Calculated properties

* Pb₂OF₂ [No. 137]: LDA (remark: doubtful: it includes the strain energy of another functional's geometry) formation energy -1.95 eV/atom
* Sc₂PtPd [No. 225]: SevenNet-l3i5 (machine-learned potential) formation energy -1.10 eV/atom
* Li₄Y₃LuPt₄Ge₄ [No. 215]: r²SCAN (remark: doubtful: the cell isn't fully relaxed) formation energy -0.92 eV/atom
* RbInBr₂ [No. 15]: r²SCAN formation energy -1.46 eV/atom
* Ti₃Ru₂Sn₃ [No. 189]: r²SCAN formation energy -0.42 eV/atom
* ZrTiV₂N₄ [No. 166]: OFR2 (remark: doubtful: it includes the strain energy of another functional's geometry) formation energy -1.55 eV/atom
* Ni₅As₂ [No. 72]: SevenNet-0 (machine-learned potential) formation energy -0.27 eV/atom; vs measured: Ni5As2 (P63cm): formation enthalpy = -251.1 kJ/mol (single crystal, 298.15 K)
* Ti₂InS [No. 160]: PET-OMAD-S (machine-learned potential) formation energy -0.90 eV/atom